DFT results

We ran DFT-r2SCAN on Ga interstitial in a-Cu50Ta50 (relaxed from the largest voids, site-averaged) (remark: a learned potential made the glass) and found that its Ga Bader charge in the transition state for the lowest-barrier migration hop is -0.22 e, its volume enclosed by the zero-flux surfaces around Ga at the lowest-barrier hop's saddle point is 14.7 Å3, its m_Ga at the transition state (TS) of the lowest-barrier hop is 0 μB and its first-neighbor distance of Ga at the saddle of the hop with the lowest activation energy is 2.27 angstrom.